Computed values

| Compound | Symmetry | Case | Method | Remark | Result |
|---|---|---|---|---|---|
| MgIr2Ga | P4/mmm | +1.5% biaxial strain in the (100) plane | GGA-PBEsol | without LO-TO splitting | highest-frequency Γ mode without LO–TO splitting 359 cm^-1 |
| Ge3S4Te2 | P-3m1 | - | LDA | - | N(E) within ~0.2 eV of EF 0.441 states/eV per atom |